First-principles data

## clean InP(001)-2×4 with mixed dimers, neutral Se atom on P's site, 2.77 nm² cell
RPBE//r2SCAN+rVV10 results
remark: r2SCAN+rVV10 missed its lab check; the reference's carrier lies at the surface, so it depends on that one's depth
segregation energy L7 → L1 (negative = favourable): -0.60 eV
segregation energy from the seventh atomic layer to the third atomic layer (negative if favourable): -0.40 eV
E_seg, 7th → 5th atomic layer, negative if favorable: -0.08 eV

## oxygen interstitial near the interface between monoclinic HfO2(001) and amorphous SiO2, 2.2 Å into the monoclinic HfO2 from interface 1, bonded to 2 Hf + 1 O at charge +2, bonded to 2 Hf + 1 Si at charge -2
r²SCAN results
remark: one site in one model; a metastable level in HSE06; the defect moves or rebonds away from this site; not converged with the cell's size; its depth differs with its charge; the same calculation in HSE06 missed its lab check
CTL (0/-1) relative to the m-HfO2 VBM: 1.34 eV
CTL (-1/-2) relative to the m-HfO2 VBM: 1.03 eV

## non-crystalline InGaZnO4, O atom (bonded to 1 In, 1 Ga and 1 Zn; 3.31 Å from the defect) at an O vacancy holding one H (charge -1; as H on metal; the missing O was bonded to 1 In, 1 Ga and 1 Zn; nearest metals Zn at 1.7 Å, In at 1.9 Å, Ga at 2.3 Å, Ga at 2.6 Å and Ga at 3.1 Å)
HSE06 on r2SCAN geometries results
remark: such values missed their lab check; a learned potential made the glass; it may ionize in a larger cell; metals trap two of the electrons, and in HSE06 such forms are almost never as stable as charge +1
¹⁷O QCC (C_Q): 4.78 MHz

## C substituting for Al near the a-Al2O3/a-InGaZnO4 interface, 0.1 Å into the amorphous Al2O3 from interface 2, at a site bonded to 4 O
HSE results
remark: one site in one model
net spin magnetic moment in charge state +1: 0.00 Bohr magnetons
minimum bond length at the C atom (C–O bond), charge state +1: 1.267 Å
atomic charge of C in the intrinsic atomic orbital basis, charge state +1: 0.76 e

## Ge (germanium), complex of a substitutional N dopant and a substitutional Al dopant, at the measured lattice, charge -2, Cs symmetry, atom: the defect's Al, with 1 N and 3 Ge as neighbours
r²SCAN results
remark: the cell may be too small
Einstein frequency along the stiffest axis (all other atoms fixed): 396 cm^-1
single-atom vibrational frequency along the axis of intermediate stiffness with all other atoms frozen: 291 cm^-1
Einstein wavenumber along the softest principal axis (all other atoms fixed): 271 cm^-1

## AlN (aluminum nitride) (P63mc, no. 186), nickel on the aluminum sublattice at a threading screw dislocation with b = [0001], Burgers vector [0001], line along [0001], lowest core structure found, one defect per 10.0 Å of line
HSE06 on r2SCAN geometries results
remark: the same calculation in r2SCAN missed its lab check in Si
defect–dislocation binding energy for q = -1, positive for attraction: 2.21 eV
defect–dislocation binding energy for q = +1, positive for attraction: 4.50 eV
defect–dislocation binding energy for q = 0, positive for attraction: 2.79 eV

## amorphous indium gallium zinc oxide with an atomic ratio of In:Ga:Zn = 3:1:1, O atom (bonded to 2 In, 1 Ga and 1 Zn; 3.13 Å from the defect) at an O vacancy holding two H (charge 0; as two H on metals; the missing O was bonded to 1 In and 2 Ga; nearest metals Ga at 2.0 Å, Ga at 2.2 Å, In at 2.7 Å, In at 3.4 Å and In at 3.6 Å)
HSE06 on r2SCAN geometries results
remark: such values missed their lab check; a learned potential made the glass
¹⁷O QCC (C_Q): 2.74 MHz

## β-silicon nitride, complex of a substitutional Ti impurity at the Si site and a Si-on-N antisite defect, in its lowest form at each charge
HSE results
remark: the spin is unsure; the supercell may bias an open shell's anisotropy; not checked against measurements
lowest diagonal component of the elastic dipole tensor in its principal axes, for charge state +2 and a Fermi level at the valence band edge (positive if it swells the crystal): -2.0 eV
middle eigenvalue of the elastic dipole tensor, charge state +2, EF at the valence band maximum (positive for lattice expansion): -0.1 eV
largest principal value of the elastic dipole tensor in charge state +2 with the Fermi level at the VBM (positive for lattice expansion): 16.0 eV

## 4H-silicon carbide (P63mc, no. 186), substitutional Cu impurity at the Si site, 4H polytype, hexagonal (h) Si site, charge -2, 1 unpaired electron
GGA-PBEsol results
remark: rough, as its electronic state depends on the k-points
nearest-neighbor Cu–C distance (3 C atoms): 2.01 Å
distance between Cu and its 4th closest C neighbour: 2.01 Å

## diamond cubic Si (Fd-3m), Pt on Si's site next to Se on Si's site, charge 0, spin 1, about C3v symmetry, nucleus: Si with 4 Si at 2.36 Å, 7.7 Å from the atom with the most spin, mean of 6 alike
DD-PBE0 on HSE06 geometries results
remark: the ground state is unsure; sensitive to the k-mesh; rough, as it's sensitive to the k-mesh; the isotropic part lacks core polarization
²⁹Si isotropic hyperfine coupling constant: -3.44 MHz
²⁹Si anisotropic HFCC A_aniso (A∥ = A_iso + 2A_aniso): -0.87 MHz

## glassy GeSe2, reaction Se-Se + HBr → Se-Br + H-Se of one molecule with one Se-Se bond, at one 2.41 Å bond picked for a low transition state, with the attacked Se bonded to 1 Ge and 1 Se, and the leaving Se to 1 Ge and 1 Se at an angle of 86° to the bond
r2SCAN on r2SCAN+rVV10 geometries results
remark: the same calculation in r2SCAN+rVV10 missed its lab check on reaction energies; a learned potential made the glass
E(product) − E(empty glass) − E(free molecule): 0.90 eV

## Pt interstitial in a-W64B20N16, relaxed from the largest voids, mean over sites
r²SCAN results
remark: this method missed its lab check; a learned potential made the glass; other atoms move most in some hops; some hops end in hardly any well; single hops understate the barrier to diffusion
lowest barrier for a single hop: 2.17 eV
solution energy at the saddle point of the lowest-barrier hop, relative to bulk Pt: 2.45 eV

## lone Mn adatom at a square-microfaceted A step on Ir(111)
transition-state theory on r2SCAN+rVV10 results
remark: this method missed its lab check on barriers
single-path rate of adatom descent at the step via the hopping mechanism at 25 °C: 8.3e+07 s⁻¹
single-path rate of adatom descent at the step via the hopping mechanism at 100 °C: 6.6e+08 s⁻¹
single-path rate of adatom descent at the step via the hopping mechanism at 250 °C: 6.9e+09 s⁻¹
single-path rate of adatom descent at the step via the hopping mechanism at 400 °C: 2.6e+10 s⁻¹

## Mg-doped polar orthorhombic HfO2 (Pca2₁) with Mg on 6.25% of cation sites and charge-compensating vacancies on 3.12% of O sites, (111) film at 0% biaxial strain, one quasi-random Hf30Mg2O62 cell, uniform polarization reversal with oxygen crossing the cation planes, through Pbcm
r²SCAN results
remark: the same calculation in r2SCAN+rVV10 missed its lab check; real films switch at far lower fields
forward intrinsic coercive field (maximum-slope estimate from the switching path): 22.5 MV/cm
ideal coercive field from the steepest point of the switching energy profile, backward: 18.3 MV/cm

## clean m-ZrO2(-111), C atom (in C3H9Si; bonded to 3 H and Si; one of 3 alike) of reacted SiMe3F (split into C3H9Si (on O) and F (on Zr)), coverage 0.75 per nm²
HSE06 ΔSCF on r2SCAN+rVV10 geometries results
remark: not checked against measurements; other products may be lower
core-level C 1s binding-energy shift (relative to C bonded to 3 H and Si in gaseous SiMe3F): -0.92 eV

## HfZrO4 (Pc), C on O's site next to Mg on Hf's site, polar orthorhombic phase, Hf and Zr in alternate (001) planes, charge +1, spin 1/2, on the O site with 2 Hf and 1 Zr at a mean 2.11 Å, about C1 symmetry, nucleus: Hf with 6 O at 2.10 to 2.27 Å and 1 C at 2.26 Å, 2.26 Å from the atom with the most spin
PBEsol on HSE06 geometries results
remark: this charge is never the stable one
spin density integrated over the atom's Voronoi cell: 0.067 electrons